Simulation summary

Cs2Fe2VO5(PO4) (C2/m)
functional: r²SCAN+U
net spin moment: 0.0 μB per atom

GeO (Pca21)
functional: r²SCAN+rVV10
net spin moment: 0.0 μB per atom

V2SF4 (P4/nmm)
functional: r2SCAN
net spin moment: 0.0 μB per atom

Hf<sub>3</sub>S<sub>5</sub> (R-3m, no. 166)
functional: r²SCAN+rVV10
net spin moment: 0.0 μB per atom

Cu3O2(BO3) (P21/c)
functional: r²SCAN+U
net spin moment: 0.0 μB per atom

SrMn3HfN5 (Pmmn)
functional: r2SCAN
net spin moment: 0.0 μB per atom

AuSb<sub>4</sub>P<sub>5</sub> (P2<sub>1</sub>, no. 4)
functional: r²SCAN+rVV10
net spin moment: 0.0 μB per atom

Co<sub>3</sub>MnSe<sub>4</sub> (P-42m, no. 111)
functional: r²SCAN+rVV10
net spin moment: 0.0 μB per atom

magnesium dimolybdate (R-3, no. 148)
functional: r2SCAN
net spin moment: 0.0 μB per atom

α-magnesium bismuthide
functional: r²SCAN+rVV10
net spin moment: 0.0 μB per atom

PdScTe3 (Cmcm)
functional: r²SCAN+rVV10
net spin moment: 0.0 μB per atom

LuScMn<sub>2</sub>Si<sub>2</sub> (P2<sub>1</sub>/c, no. 14)
functional: r2SCAN
net spin moment: 0.0 μB per atom